DFT results

We ran rev-vdW-DF2 on the band of the antisymmetric C-H stretch of CH2 bonded to C and O (3 modes per cell) at the reacting site after the step O-H* + Hf(OEt)4 → O-Hf(OEt)3* + EtOH on hydroxylated α-cristobalite SiO2(101) (single silanols, 4.9 OH/nm²) (1.6 nm² cell) (remark: the product may have lower forms) and found that its mean length of the bonds involved in the stretch is 1.107 Å.